First-principles data

crystal, case, functional, remark, result
otherwise clean GaAs(111)A-2×2, "reaction C2H5* → H* + C2H4(g) (β-hydride elimination; the group's β H atom goes to a surface Ga atom that is two bonds from its site) at two bonded surface atoms (Ga-C2H5 and bare As), 1.66 nm² cell", r²SCAN+rVV10, -, Bader charge of reacting H (TS) -0.29 e
OH-covered a-InGaZnO4 with 6.9 OH nm⁻², "reaction O-H* + O-SiH2(NEt2)* → (O)2SiH2* + HNEt2 (later ligand exchange; following O-H* + SiH2(NEt2)2 → O-SiH2(NEt2)* + HNEt2; the grafted Si is bonded to one O of the surface), 1.16 nm² cell", r²SCAN+rVV10, one patch of a glass that a learned potential made, Bader charge of reacting H (TS) 0.46 e; Bader charge of reacting Si (TS) 3.04 e; Bader charge of reacting N (TS) -1.27 e
"TiN(111), with a full layer of O in the places of the next N, and H on one O in three", "reaction OH* + AcOH → OAc* + H2O (AcOH = acetic acid), 0.93 nm² cell", r²SCAN+rVV10, the saddle may be that of another motion, q_Bader of the reacting H atom at the transition state 0.65 e
amorphous Al2O3 film surface with an areal OH density of 7.2/nm², "reaction C4H7O2* + H* → nPrCOOH at a full inhibitor layer of butanoic acid (bound by nPrCOOH + OH* → C4H7O2* + H2O; 4.5 per nm²), 1.11 nm² cell", r²SCAN+rVV10, one patch of a glass that a learned potential made; the slab has a lower form, q_Bader of the reacting H atom at the transition state 0.69 e
bare W(110) slab, "reaction [C4H3N]H* + HfCp(NMe2)3 → [C4H3N]Hf(C5H5)(NMe2)2* + HNMe2 (HfCp(NMe2)3 = (cyclopentadienyl)tris(dimethylamido)hafnium) at a full inhibitor layer of pyrrole (bound by pyrrole → C4H4N* + ½ H2; 4.7 per nm²), 1.48 nm² cell", r²SCAN+rVV10, an unconfirmed saddle, q_Bader of the reacting H atom at the transition state 0.47 e; q_Bader of the reacting Hf atom at the transition state 2.33 e
bare TiC(100), "reaction BuSH → C4H9S* + H* (by C-H scission; BuSH = butanethiol), 1.21 nm² cell", r²SCAN+rVV10, -, q_Bader of the reacting H atom at the transition state 0.16 e
amorphous Si3N4 with 4.3 NH2 and 4.3 NH per nm², "reaction N-H* + Ta(NMe2)5 → N-Ta(NMe2)4* + HNMe2 (Ta(NMe2)5 = pentakis(dimethylamido)tantalum), 1.16 nm² cell", r²SCAN+rVV10, one patch of a glass that a learned potential made; the slab has a lower form, q_Bader of the reacting H atom at the transition state 0.47 e; q_Bader of the reacting Ta atom at the transition state 2.69 e
hydroxylated wurtzite ZnO(0001) with 5.6 bridging OH/nm², "reaction O-H* + Hf(NMe2)4 → O-Hf(NMe2)3* + HNMe2 (first ligand exchange), 1.08 nm² cell", r²SCAN+rVV10, the polar slab has an unscreened field, Bader charge of reacting H (TS) 0.56 e; Bader charge of reacting Hf (TS) 2.59 e; Bader charge of reacting N (TS) -1.23 e
"OH-terminated wz-CoO(0001), 5.7 bridge-bonded OH per nm², a model for cobalt's native oxide", "reaction O-H* + Hf(NEtMe)4 → O-Hf(NEtMe)3* + HNEtMe (Hf(NEtMe)4 = tetrakis(ethylmethylamido)hafnium), 1.40 nm² cell", r²SCAN+rVV10, -, q_Bader of the reacting H atom at the transition state 0.56 e; q_Bader of the reacting Hf atom at the transition state 2.57 e; q_Bader of the reacting N atom at the transition state -1.23 e
amorphous SiO2 film surface with an areal OH density of 4.1/nm², "reaction O-H* + HfCp(OMe)3 → O-Hf(C5H5)(OMe)2* + MeOH (HfCp(OMe)3 = (cyclopentadienyl)trimethoxohafnium) at a full inhibitor layer of (dimethylamino)trimethylsilane (bound by SiMe3(NMe2) + H* → SiC3H9* + C2H7N; 2.8 per nm²), less one molecule per cell,, 1.45 nm² cell", r²SCAN+rVV10, one patch of a glass that a learned potential made; the slab has a lower form, q_Bader of the reacting H atom at the transition state 0.66 e; q_Bader of the reacting Hf atom at the transition state 2.55 e
amorphous HfO2 film surface with an areal OH density of 6.7/nm², "reaction O-H* + Hf(MeCp)2Me(OMe) → O-Hf(MeCp)2Me* + MeOH (Hf(MeCp)2Me(OMe) = methoxo(methyl)bis(methylcyclopentadienyl)hafnium) at a full inhibitor layer of (dimethylamino)trimethylsilane (bound by SiMe3(NMe2) + H* → SiC3H9* + C2H7N; 2.5 per nm²), less one molecule per cell,, 1.19 nm² cell", r²SCAN+rVV10, one patch of a glass that a learned potential made, q_Bader of the reacting H atom at the transition state 0.64 e; q_Bader of the reacting Hf atom at the transition state 2.27 e
amorphous MoO3 with 4.1 OH per nm² (a model of molybdenum's native oxide), "reaction O-H* + HfCpCl3 → O-HfCl3* + CpH (HfCpCl3 = trichloro(cyclopentadienyl)hafnium), 1.46 nm² cell", r²SCAN+rVV10, one patch of a glass that a learned potential made, q_Bader of the reacting H atom at the transition state 0.38 e; q_Bader of the reacting Hf atom at the transition state 2.48 e
AlN(0001) with θ(NH2) = 0.75 and θ(NH3) = 0.25 per top-layer Al atom, "reaction N-H* + HfCl4 → N-HfCl3* + HCl, 1.00 nm² cell", r²SCAN+rVV10, the polar slab has an unscreened field, q_Bader of the reacting H atom at the transition state 0.39 e; q_Bader of the reacting Hf atom at the transition state 2.55 e; q_Bader of the reacting Cl atom at the transition state -0.52 e
amorphous Ta2O5 film surface with an areal OH density of 4.7/nm², "reaction C5H7O2* + H2O → Hacac + OH* at a full inhibitor layer of acetylacetone (enol) (bound by Hacac + OH* → C5H7O2* + H2O; 3.1 per nm²), 1.27 nm² cell", r²SCAN+rVV10, one patch of a glass that a learned potential made; the slab has a lower form; the top comes before the co-reactant splits, q_Bader of the reacting H atom at the transition state 0.66 e
"hydroxylated rutile SnO2(110), with 4.7 terminal OH and 4.7 bridging OH per nm²", "reaction O-H* + SiMe3(NMe2) → O-SiMe3* + HNMe2 (SiMe3(NMe2) = (dimethylamino)trimethylsilane), 1.29 nm² cell", r²SCAN+rVV10, sensitive to the slab's thickness, q_Bader of the reacting H atom at the transition state 0.44 e; q_Bader of the reacting Si atom at the transition state 2.96 e; q_Bader of the reacting N atom at the transition state -1.11 e
bare Mo(110), "reaction tBuCOOH → C5H9O* + O* + H* (in which further bonds part too; tBuCOOH = pivalic acid), 1.12 nm² cell", r²SCAN+rVV10, -, q_Bader of the reacting H atom at the transition state 0.13 e